First-principles data

BiCl₃ (bismuth trichloride) (P3̄1c) by r²SCAN+D4 -> energy of formation -1.19 eV per atom [experimental value: BiCl3 (phase not stated): formation enthalpy -379 kJ/mol (298 K)]
AgBiTe₂ (silver bismuth telluride) (R3̄m) by HSE06 hybrid DFT -> computed band gap 0.37 eV [experimental value: AgBiTe2 (rocksalt (B1), Fm-3m): band gap 0.3 eV]
rock-salt barium telluride (Fm3̄m), carriers: electrons by PBEsol, with HSE06's band energies -> electron mobility from full matrix elements, along the best axis 58 cm²/(V s), weighted electron mobility, the mobility times the density-of-states mass to the power 3/2 52 cm²/(V s), momentum relaxation time of electrons 13 fs, size of the Seebeck coefficient with 10¹⁸ electrons per cm³, by that model 460 μV/K, acoustic phonons' share of the electrons' resistance, to the nearest 5% 0.0 %, electrons' density-of-states mass on HSE06's bands 0.93 mₑ
F₂OSn₂ (C2/m) by r²SCAN with independent particles and HSE06's gap -> electronic permittivity by independent particles 4.17, Abbe number 12.6, spread of the onset of absorption between polarisations 0.40 eV, absorption coefficient at 589 nm 0.00 per μm
CeSi2 (P6/mmm) by phonons alone in PBEsol, at 300 K -> mean free path of electrons at 300 K 9.2 nm
Hf₂NS (P6₃/mmc) by r2SCAN meta-GGA -> net moment 0.00 μB per atom
AlCoO₈V₂ (Cm) by r2SCAN meta-GGA -> electronic permittivity 6.88, lowest optical vibration at Γ 141 cm⁻¹, highest vibration at Γ, with the longitudinal shift 1050 cm⁻¹, lowest polar vibration 141 cm⁻¹, static birefringence 2.68
L12 NaPb₃ by r2SCAN meta-GGA -> share of sunlight that a flat surface absorbs 19 %, plasmonic quality −ε1/ε2 at 555 nm 1.77, reflectance at 555 nm 85 %, transmittance of daylight through a film 10 nm thick 21 %, contrast of the reflectance between polarisations at 555 nm 0 points
3R-zirconium dichloride by r²SCAN+rVV10 -> holes' distance to the next band at their edge 3.00 eV, contrast between the electrons' and the holes' directions 8.9, mean mass of the heavier carrier 0.86 mₑ
Ca₂HoO₆Sb (Pc) by r2SCAN meta-GGA -> shear modulus 67 GPa, Young's modulus 173 GPa
A15 Mo3Ga (Pm-3n) by r2SCAN meta-GGA -> density 9.86 g/cm³, energy above competing phases -132 meV/atom, cohesive energy 5.12 eV/atom, states at Fermi level 0.44 per eV per atom
HgPt₄S₅ (P2/c) by r²SCAN+rVV10 -> density 9.91 g/cm³, energy above competing phases 19 meV/atom, cohesive energy 4.52 eV/atom